Relaxed structures from a DFT study of the aqueous cleavage of the Al-N bond of Al(NH2)2(NH3)-NHAl(NH2)2(NH3) (a cluster model of AlN) by HF; 3 further explicit waters

They can include metastable forms and fragments. Learned potentials proposed many of the starting structures.

The reactants' complex (2 Al, 1 F, 22 H, 7 N and 3 O atoms, singlet), relaxed in B3LYP-D4 in a continuum of water:
35
pbc="F F F"
N 2.362 -0.092 1.456
Al 0.83 -1.127 1.418
N -0.075 0.108 2.811
N 1.683 -2.298 -0.088
N -0.609 -0.758 0.172
Al -0.487 0.595 -1.362
N -1.982 -0.518 -2.367
N 0.765 1.789 -0.263
N -2.089 1.597 -0.461
F -0.909 2.593 1.858
O 0.537 -2.524 2.513
O -0.576 1.829 -2.759
O 0.892 -0.425 -2.082
H 3.246 -0.396 1.051
H 2.57 0.554 2.216
H -0.357 1.05 2.46
H -0.926 -0.324 3.182
H 1.603 -1.735 -0.955
H 2.669 -2.527 0.056
H 1.201 -3.183 -0.263
H -0.821 -1.643 -0.297
H -2.649 -1.016 -1.771
H -2.535 0.086 -2.98
H 0.263 2.277 0.499
H 1.5 1.228 0.207
H -1.789 2.006 0.448
H -2.412 2.371 -1.045
H -2.912 1.02 -0.271
H 0.86 -3.38 2.207
H 1.116 -0.188 -2.99
H -1.556 -1.224 -2.972
H -1.46 -0.563 0.704
H 1.228 2.496 -0.836
H 0.529 0.263 3.622
H 0.29 2.058 -3.12

An intermediate (2 Al, 1 F, 22 H, 7 N and 3 O atoms, singlet), relaxed in B3LYP-D4 in a continuum of water:
35
pbc="F F F"
N 1.729 -2.088 0.173
Al 1.602 -0.588 -0.903
N 2.565 0.555 0.52
N 0.517 -1.709 -2.293
N 0.062 0.593 -0.804
Al -1.631 0.159 0.23
N -0.625 -0.927 1.63
N -2.712 1.463 -1.021
N -1.276 1.842 1.4
F -3.179 -0.092 1.146
O 2.853 -0.096 -2.099
O 1.028 1.082 2.872
O -1.921 -1.287 -0.892
H 2.375 -2.146 0.959
H 1.565 -3.033 -0.17
H 2.031 0.731 1.406
H 2.807 1.476 0.145
H 0.421 -1.271 -3.213
H 0.884 -2.649 -2.456
H -0.439 -1.795 -1.9
H -0.259 0.731 -1.767
H -0.112 -0.342 2.309
H -1.26 -1.531 2.155
H -3.517 1.854 -0.525
H -2.187 2.258 -1.395
H -1.137 2.71 0.877
H -0.428 1.708 1.999
H -2.063 2.013 2.03
H 2.767 -0.472 -2.984
H -2.729 -1.769 -0.68
H 0.096 -1.528 1.186
H 0.381 1.523 -0.525
H -3.089 0.961 -1.829
H 3.454 0.128 0.794
H 1.426 1.539 3.626

An intermediate (2 Al, 1 F, 22 H, 7 N and 3 O atoms, singlet), relaxed in B3LYP-D4 in a continuum of water:
35
pbc="F F F"
N -0.897 -2.478 0.258
Al 0.183 -1.525 1.419
N -1.518 -0.763 2.373
N 1.866 -2.193 0.416
N 0.653 0.3 1.012
Al -0.275 1.563 -0.314
N 1.267 1.519 -1.521
N -1.354 2.794 -1.689
N -1.134 0.002 -1.407
F -1.823 1.484 0.691
O 0.868 -2.202 2.937
O 1.886 -0.89 -2.226
O 0.287 3.106 0.586
H -1.875 -2.685 0.453
H -0.537 -3.213 -0.35
H -1.862 0.026 1.802
H -1.331 -0.384 3.305
H 1.921 -1.81 -0.546
H 2.73 -1.919 0.89
H 1.896 -3.212 0.338
H 1.645 0.367 0.774
H 2.091 1.947 -1.091
H 1.651 0.134 -1.936
H -2.32 2.924 -1.38
H -0.937 3.726 -1.735
H -0.707 -0.129 -2.326
H -2.131 0.158 -1.565
H -1.062 -0.911 -0.91
H 0.333 -2.103 3.735
H -0.299 3.315 1.325
H 1.132 2.047 -2.387
H 0.582 0.836 1.881
H -1.402 2.449 -2.651
H -2.281 -1.435 2.483
H 2.756 -0.846 -2.647

An intermediate (2 Al, 1 F, 22 H, 7 N and 3 O atoms, singlet), relaxed in B3LYP-D4 in a continuum of water:
35
pbc="F F F"
N 2.951 -1.373 1.92
Al 1.838 -0.182 0.526
N 0.859 -1.986 0.158
N 0.481 0.126 2.035
N 0.574 0.79 -0.683
Al -1.358 0.402 -1.147
N -1.902 -0.354 0.551
N -3.421 0.301 -1.826
N -1.879 2.304 -0.333
F -1.117 1.291 -2.749
O 3.06 -0.672 -0.802
O 2.769 1.338 1.106
O -1.005 -1.269 -1.916
H 3.449 -0.775 2.583
H 2.405 -2.034 2.479
H 1.514 -2.719 -0.122
H 0.315 -2.364 0.936
H 0.56 -0.458 2.869
H 0.504 1.095 2.361
H -0.475 -0.043 1.603
H 1.028 0.817 -1.6
H -2.755 0.044 0.949
H 3.665 -1.924 1.437
H -3.543 0.728 -2.747
H -4.111 0.732 -1.206
H -1.471 2.434 0.596
H -1.526 3.066 -0.917
H -2.883 2.466 -0.225
H 3.345 0.081 -1.335
H -0.556 -1.179 -2.766
H -2.068 -1.362 0.531
H 0.631 1.766 -0.38
H -3.695 -0.679 -1.918
H 0.198 -1.845 -0.63
H 3.62 1.435 0.661

An intermediate (2 Al, 1 F, 22 H, 7 N and 3 O atoms, singlet), relaxed in B3LYP-D4 in a continuum of water:
35
pbc="F F F"
N -1.259 1.628 0.651
Al -1.341 0.363 -0.826
N -1.191 1.94 -2.299
N -3.491 0.758 -0.947
N 0.685 0.283 -0.871
Al 1.94 -0.494 0.465
N 0.734 0.05 2.029
N 0.857 -2.254 0.317
N 3.11 -1.524 1.912
F 3.101 -1.127 -0.782
O -1.513 -0.747 -2.342
O -1.735 -1.113 0.28
O 2.909 1.067 0.777
H -2.146 1.903 1.08
H -0.771 2.508 0.468
H -0.826 2.811 -1.907
H -2.078 2.178 -2.748
H -3.947 0.211 -1.681
H -3.942 0.494 -0.068
H -3.741 1.736 -1.114
H 0.937 -0.125 -1.775
H 1.242 0.589 2.732
H 0.282 -0.719 2.53
H 0.99 -2.957 1.047
H 1.055 -2.721 -0.571
H 3.711 -2.219 1.46
H 2.589 -2.02 2.64
H 3.735 -0.875 2.395
H -1.888 -1.602 -2.097
H 3.574 1.213 0.092
H -0.037 0.667 1.651
H 1 1.253 -0.954
H -0.15 -1.988 0.309
H -0.557 1.671 -3.054
H -1.839 -0.839 1.2

The products' complex (2 Al, 1 F, 22 H, 7 N and 3 O atoms, singlet), relaxed in B3LYP-D4 in a continuum of water:
35
pbc="F F F"
N -0.741 -2.128 0.741
Al -0.365 -0.948 2.137
N -1.705 0.428 1.366
N 1.057 -2.331 2.887
N -1.2 -0.928 3.784
Al 0.27 0.841 -2.291
N -0.507 2.673 -2.993
N 0.861 1.885 -0.597
N 1.01 -0.872 -1.395
F -1.333 0.598 -1.438
O 0.952 0.261 1.816
O 1.922 1.24 -3.036
O -0.313 -0.065 -3.803
H -0.498 -3.117 0.81
H -1.631 -2.073 0.246
H -1.593 1.354 1.785
H -1.59 0.54 0.345
H 0.609 -3.195 3.206
H 1.584 -1.97 3.686
H 1.749 -2.609 2.186
H -2.029 -0.385 4.016
H -1.456 2.849 -2.651
H -0.563 2.663 -4.014
H 0.214 2.641 -0.361
H -0.924 -1.467 4.603
H 1.915 -0.716 -0.946
H 1.174 -1.58 -2.114
H 0.396 -1.312 -0.674
H 1.857 -0.015 2.007
H -1.21 -0.405 -3.698
H 0.051 3.493 -2.745
H 1.776 2.324 -0.722
H 0.926 1.294 0.254
H -2.678 0.158 1.527
H 2.014 0.876 -3.926
